Computed values

Within DFT-LDA, Na2PdZnO4 in No. 10 (remark: doubtful: the gap is so narrow that the bands may be inverted) is found to have an electron band mass of 0.59 m_e.
The (110) surface plane of HfNbMn2 in No. 123 (8.7 Å thick) was studied in DFT (PBEsol), where its total magnetic moment per atom equals 0.47 μB/atom.
Within HSE06 hybrid DFT, a Se-on-P substitution in B5N2P2As in No. 119 (x_Se = 25%) is found to have a calculated widest gap in the density of states around E_F of 0.643 eV and a calculated E_LUMO − E_HOMO of 0.000 eV.
The (001) surface plane of Y2Al3Si2 in No. 12 (12.9 Å thick) was studied in HSE06 hybrid DFT, where its work function φ equals 3.74 eV.
Within DFT (PBEsol), Ti10Ge7 in No. 162 is found to have a D(E) averaged from about 0.4 eV below to about 0.4 eV above E_F of 0.735 states/eV per atom.
A neutral Co antisite on the Pt site (next to 4 Co and 8 Pt) in MnCoPt6 in No. 123 (32-atom simulation cell) was studied in r2SCAN meta-GGA (remark: not the ground state), where its average outward relaxation of the first-neighbor shell around the defect equals -0.046 angstrom and its displacement d_max of the most displaced host atom equals 0.050 angstrom.
The (001) surface plane of AuCuIn in No. 139 (20.4 Å thick) was studied in DFT (PBEsol), where its surface energy equals 0.79 J/m².
Within HSE06 hybrid DFT, Mg2HfO4 in No. 12 is found to have a lattice parameter a of 10.99 angstrom, a cell parameter along the b axis of 3.304 angstrom, a c-axis lattice parameter of 5.133 angstrom, a D_calc of 5.408 g/cm3, a mean nearest-neighbor separation of 1.978 angstrom and a ∠(a, c) of the conventional cell of 106.4 °.
Within GAM, a neutral Mn-on-Y antisite in Y2MnNiO6 in C2/m (40-atom cell, from the pure elements) (remark: doubtful: it includes the strain energy of another functional's geometry) is found to have an E_f of 4.91 eV.
Within DFT-LDA, Ti3CoS6 in R-3 is found to have a D(E) averaged from about 0.4 eV below to about 0.4 eV above E_F of 0.516 states/eV per atom.
Bi substituting for As in Li4SrAs2 in R-3m (1 in 14) was studied in r2SCAN meta-GGA, where its substitution energy E_sub equals 1.01 eV.
Within CHGNet 0.3.0 (machine-learned potential), the (100) surface plane of LiEuO2 in No. 62 (11.3 Å thick) is found to have a surface energy of 0.89 J/m².